Calculated properties

Task: estimate the r²SCAN result for orthorhombic HfNbPt2Si2 (Pmn2_1).
Answer: mass density 12.78 g/cm^3, average nearest-neighbor distance 2.520 Å, cell parameter a 3.845 Å, cell parameter along the b axis 6.510 Å, lattice constant c 7.452 Å and average bond length from Si to its 9 closest atoms 2.625 Å

Task: estimate the r²SCAN+rVV10 result for orthorhombic SnPbO2 (Pbcm) (superlattice, 2/2 stacking).
Answer: mass density 7.988 g/cm^3, average nearest-neighbor distance 2.155 Å, cell parameter a 11.80 Å, cell parameter along the b axis 5.518 Å, lattice constant c 4.569 Å and average bond length from Pb to its 4 closest atoms 2.337 Å

Q: What does r²SCAN give for hexagonal CrP (P6_3/mmc)?
A: The mass density is 5.667 g/cm^3, the average nearest-neighbor distance is 2.314 Å, the cell parameter a is 3.074 Å, the lattice constant c is 5.943 Å and the average bond length from Cr to its 6 closest atoms is 2.314 Å.
In the lab, CrP (MnP type, Pnma) shows a density of 5.46 g/cm³ (powder, direct density measurement).

Task: estimate the r²SCAN result for tetragonal CaCdO2 (P4/nmm) (superlattice, 2/2 stacking).
Answer: mass density 5.728 g/cm^3, average nearest-neighbor distance 2.333 Å, cell parameter a 3.369 Å, lattice constant c 9.422 Å, average bond length from Cd to its 6 closest atoms 2.369 Å and average bond length from Ca to its 6 closest atoms 2.378 Å

Task: estimate the r²SCAN result for CoPb2 (I4/mcm).
Answer: mass density 12.69 g/cm^3, average nearest-neighbor distance 2.836 Å, cell parameter a 6.613 Å, lattice constant c 5.665 Å and average bond length from Pb to its 15 closest atoms 3.284 Å

Q: What does r²SCAN give for cubic MnCo2 (Fd-3m)?
A: The mass density is 7.822 g/cm^3, the average nearest-neighbor distance is 2.485 Å, the cell parameter a is 6.645 Å and the average bond length from Mn to its 16 closest atoms is 2.786 Å.

Q: What does r²SCAN give for hexagonal Cu10AlIn (P-62m) (superlattice, 1/1 stacking)?
A: The mass density is 8.620 g/cm^3, the average nearest-neighbor distance is 2.557 Å, the cell parameter a is 4.509 Å, the lattice constant c is 8.503 Å, the average bond length from Al to its 12 closest atoms is 2.590 Å and the average bond length from In to its 12 closest atoms is 2.643 Å.

Task: estimate the PBEsol result for tetragonal MgZnO2 (P4/nmm) (superlattice, 2/2 stacking).
Answer: mass density 5.292 g/cm^3, average nearest-neighbor distance 2.106 Å, cell parameter a 3.002 Å, lattice constant c 8.476 Å, average bond length from Mg to its 6 closest atoms 2.116 Å and average bond length from Zn to its 6 closest atoms 2.127 Å